Simulation summary

## amorphous SiO2 with 4.1 OH per nm², reaction O-H* + Si2Cl6 → O-SiCl3* + SiHCl3 (first ligand exchange; SiCl3 = trichlorosilyl), 1.45 nm² cell
transition-state theory on HSE06-D3(BJ)//r2SCAN+rVV10 results
remark: r2SCAN+rVV10 missed its lab check on barriers; a lower path may exist; one patch of a glass that a learned potential made
lg(k/s⁻¹) for passage over the barrier from the adsorbed state at 300 °C: -2.4
lg(k/s⁻¹) for passage over the barrier from the adsorbed state at 400 °C: -0.3

## hydroxylated bixbyite In2O3(111) with 3.4 bridging OH/nm², reaction O-H* + Ti(NMe2)4 → O-Ti(NMe2)3* + HNMe2 (first ligand exchange), 1.78 nm² cell
transition-state theory on r2SCAN+rVV10 results
remark: this method missed its lab check on barriers; a barrierless path may exist; a lower path may exist; other bonds change too
common logarithm of the rate constant in s⁻¹ for the adsorbed reactant to cross the barrier at 100 °C: 8.1
common logarithm of the rate constant in s⁻¹ for the adsorbed reactant to cross the barrier at 200 °C: 9.1
common logarithm of the rate constant in s⁻¹ for the adsorbed reactant to cross the barrier at 300 °C: 9.8
common logarithm of the rate constant in s⁻¹ for the adsorbed reactant to cross the barrier at 400 °C: 10.2

## Si(100)-(2×1), with one F on each dimer atom, etch step (*Si)2(*SiF)SnF + HF(g) → (*Si)2SnF2 + *SiHF (HF breaking the Sn-Si dimer bond; Sn in place of the reacting Si atom), 1.18 nm² cell
transition-state theory on HSE06-D3(BJ)//r2SCAN+rVV10 results
remark: r2SCAN+rVV10 missed its lab check on barriers
log10 of the rate constant in s⁻¹ for passage from the adsorbed state through the TS at 25 °C: -11.2
log10 of the rate constant in s⁻¹ for passage from the adsorbed state through the TS at 250 °C: -0.8
log10 of the rate constant in s⁻¹ for passage from the adsorbed state through the TS at 600 °C: 4.8

## β-Si3N4(0001) with 6.0 NH2 and 6.0 NH per nm², reaction N-H* + N-Zr(NMe2)3* → (N)2Zr(NMe2)2* + HNMe2 (later ligand exchange; following N-H* + Zr(NMe2)4 → N-Zr(NMe2)3* + HNMe2; the grafted Zr is bonded to one NH and one NH2 of the surface), 1.50 nm² cell
transition-state theory on HSE06-D3(BJ)//r2SCAN+rVV10 with a ωB97M-V cluster correction results
remark: r2SCAN+rVV10 missed its lab check on barriers; may be largely strain
log₁₀ k at 100 °C (barrier crossing, k in s⁻¹): 4.0
log₁₀ k at 200 °C (barrier crossing, k in s⁻¹): 5.9
log₁₀ k at 300 °C (barrier crossing, k in s⁻¹): 7.1
log₁₀ k at 400 °C (barrier crossing, k in s⁻¹): 8.0

## Si0.5Ge0.5(100)(2×1) with two H per dimer (one on each atom), etch step (*Ge)GeH3 + *Ge-H → *Ge + *Ge + GeH4(g) (GeH4 leaving, with a neighbour's H; once the site has reacted with 2 H2), 1.22 nm² cell
transition-state theory on rev-vdW-DF2//r2SCAN+rVV10 results
remark: r2SCAN+rVV10 missed its lab check on barriers; one random arrangement of the alloy
log₁₀ k at 25 °C (barrier crossing, k in s⁻¹): -10.9
log₁₀ k at 250 °C (barrier crossing, k in s⁻¹): -0.3
log₁₀ k at 600 °C (barrier crossing, k in s⁻¹): 5.4

## (001)-(2×1) surface of Ge, clean away from the reaction site, reaction SbH* → Sb* + H* (decomposition of an adsorbed fragment; the group's H moves to a surface Ge atom that is three or more bonds from its site) bridging neighbouring atoms of two dimers in one row (Ge and Ge), 2.56 nm² cell
transition-state theory on RPBE//r2SCAN+rVV10 results
remark: r2SCAN+rVV10 missed its lab check on barriers
log10 k (k in s⁻¹) at 300 °C: 4.0
log10 k (k in s⁻¹) at 400 °C: 5.5
log10 k (k in s⁻¹) at 500 °C: 6.5

## amorphous HfO2 surface with an OH density of 6.7 nm⁻², reaction O-H* + O-HfCl3* → (O)2HfCl2* + HCl (later ligand exchange; following O-H* + HfCl4 → O-HfCl3* + HCl; the grafted Hf is bonded to one O and one OH of the surface), 1.19 nm² cell
transition-state theory on HSE06-D3(BJ)//r2SCAN+rVV10 results
remark: r2SCAN+rVV10 missed its lab check on barriers; a higher saddle may lie on the way; may be largely strain; one patch of a glass that a learned potential made; the products lie above the transition state
log10 k (k in s⁻¹) at 100 °C: 0.8
log10 k (k in s⁻¹) at 200 °C: 3.2
log10 k (k in s⁻¹) at 300 °C: 4.7
log10 k (k in s⁻¹) at 400 °C: 5.8